[rev-vdW-DF2] CoAl(110) slab with Al/Co termination carrying adsorbed Al(CH3CH(CH2)CH3)F2: nearest surface Co distance from adsorbate Al = 2.35 Å, minimum Al-Al bond length between adsorbate and surface = 2.88 Å, nearest surface Al distance from adsorbate F = 1.96 Å, r(Al–C) within the adsorbate = 1.98 Å, adsorbate C–C bond length = 1.53 Å, r(C–H) within the adsorbate = 1.15 Å